First-principles data

Crystal, Symmetry, Case, Functional, Remark, Result
triclinic Al₃Ca₃N₅, P1̄, -, HSE06, -, calculated minimum direct band gap 4.00 eV
La6Ga11NbO28, C2, -, r2SCAN, without LO-TO splitting, ω_max(Γ) 762 cm⁻¹
cubic Be₃ZnSe₄, P4̄3m, -, strained cells' stresses (r2SCAN+rVV10), -, longitudinal elastic stiffness given to AMSET 141 GPa
orthorhombic MgB₂O₄ (magnesium metaborate), Pbcn, -, r2SCAN+rVV10, -, net spin moment 0.00 μB per atom
trigonal CoBi₂O₆, P321, -, r2SCAN, -, cell volume per atom 12.4 Å³/atom
SmAgIn2, P4/mmm, -, r2SCAN, -, bulk elastic modulus 66 GPa
hexagonal Ga₂CoHf₆, P6̄2m, -, r2SCAN, -, calculated energy gap 0.00 eV
ilmenite-type magnesium metastannate, -, "temperature: 300, grain: 20, mass of: Mg, mass: 40.1", "Boltzmann equation in r2SCAN, with Mg's mass set to 40.1", -, "off-diagonal share of the phonon thermal conductivity at 300 K from r2SCAN Boltzmann transport with one atomic species assigned a different mass 2.00 %; Γ_4ph/Γ_total of heat-carrying phonons at 300 K (r2SCAN, BTE, mass of one element changed) 4.0 %; mean free path Λ50 at which the normalized cumulative κ_lat reaches 0.5 (r²SCAN BTE, one element's mass modified, T = 300 K) 99.9 nm; κph,a (300 K, r2SCAN BTE, modified mass for one atomic species) 13.26 W/(m K); b-axis lattice thermal conductivity at 300 K (BTE, r2SCAN) with the atomic mass of one element changed 13.26 W/(m K); lattice thermal conductivity along the c axis at 300 K (BTE, r2SCAN, one element's mass modified) 12.40 W/(m K)"